DFT results

One N2 molecule in OSG (SiCOH) with two methyl groups per three Si atoms (modeled as Si27C18O45H54) (lowest-energy interstitial site of one cell, centre 3.12 Å from the nearest pristine host atom, shortest contact with the host N···H 2.66 Å) was studied in r2SCAN on r2SCAN+rVV10 geometries (remark: not checked against measurements; the glass is a bond-switching model), where its E_sol (vs. free gas, < 0 if bound) equals -0.07 eV.
Imidazole adsorbed on amorphous SiO2 with 4.1×10¹⁴ OH/cm² (surface cell area 1.45 nm²) was studied in r2SCAN+rVV10 (remark: one patch of a glass that a learned potential made; the slab has a lower form), where its Δμ per cell on adsorption (positive for positive end outward) equals -0.08 e Å, its adsorption-energy ZPE correction equals 0.04 eV and its harmonic entropy change of adsorption, ΔS_ads(250 °C, 1 bar) equals -167 J/(mol K).
the gas-phase abstraction Nb(CH3O)5 + H → Nb(CH3O)4(HCHO) + H2 was studied in ωB97X-D3(BJ), where its length of the reacting C–H bond in the first reactant equals 1.10 Å, its Mayer bond order in reactant 1 of the C–H bond involved in the reaction equals 0.96, its Hirshfeld atomic charge on niobium in reactant 1 equals 1.00 e and its q_Hirshfeld(C) at the reaction site in the first reactant equals -0.03 e.
Within transition-state theory on optB88-vdW//r2SCAN+rVV10, bis(ethylcyclopentadienyl)ruthenium adsorbed on a full inhibitor layer of 1,2,4-triazole (bound by triazole + NH2* → C2H2N3* + NH3; 3.4 per nm²) on amorphous Si3N4 surface with 4.3 NH2 nm⁻² and 4.3 NH nm⁻² (10 Pa gas pressure, 1.16 nm² cell) (remark: not checked against measurements; one patch of a glass that a learned potential made; the slab has a lower form; with estimated vibrations) is found to have a log₁₀ of the equilibrium fractional surface coverage of the undissociated molecule at 250 °C, reactions excluded of -4.7.